Simulation summary

PBEsol run on smithsonite (zinc carbonate) (R-3c, #167) finished: optical birefringence (extraordinary minus ordinary) = -0.255; vs measured: size of the birefringence = 0.228 (smithsonite, at 589 nm)
PBEsol run on ordered NaI0.25Br0.75 (Pm-3m, #221) finished: optical birefringence (extraordinary minus ordinary) = 0.000
PBEsol run on B2 cesium chloride, at 3 GPa finished: optical birefringence (extraordinary minus ordinary) = 0.000
PBEsol run on MgCdGe2O6 (R3, #146) finished: optical birefringence (extraordinary minus ordinary) = -0.066
PBEsol run on ordered K2Te0.25Se0.75 (Pm-3m, #221) finished: optical birefringence (extraordinary minus ordinary) = 0.000
PBEsol run on Rb4I3Br (Pm-3m) finished: optical birefringence (extraordinary minus ordinary) = 0.000
PBEsol run on ordered BaSe0.25S0.75 (Pm-3m, #221) finished: optical birefringence (extraordinary minus ordinary) = 0.000
PBEsol run on ScGaAl2N4 (R3m, #160) finished: optical birefringence (extraordinary minus ordinary) = -0.064
PBEsol run on hafnia (HfO2) (I41/amd, #141), on the lattice of TiO2 (remark: doubtful) finished: optical birefringence (extraordinary minus ordinary) = -0.069
LDA run on ordered ZnTe0.75Se0.25 (P-43m, #215) finished: optical birefringence (extraordinary minus ordinary) = 0.000
PBEsol run on ordered Li2Te0.25S0.75 (Pm-3m, #221) finished: optical birefringence (extraordinary minus ordinary) = 0.000
PBEsol run on BeZnS2 (P3m1, #156) (remark: doubtful) finished: optical birefringence (extraordinary minus ordinary) = 0.064